First-principles data

Ba2Ti2PN3 (space group Imma) was studied in PBEsol (remark: doubtful: the cell and its end members may not have kept one structure), where its ΔH_mix relative to BaTiN2 (P4/nmm) and BaTiP2 (P4/nmm) equals 93.81 meV atom⁻¹.